| Compound | Symmetry | System | Functional | Average nearest-neighbor distance [Å] | Smallest first-neighbour distance of molybdenum [Å] | Largest Mo–ligand distance in the first coordination shell [Å] |
|---|---|---|---|---|---|---|
| W2MoSi6 | C222 | +1% [001] uniaxial strain, lateral dimensions fixed | GGA-PBE | 2.591 | 2.600 | 2.695 |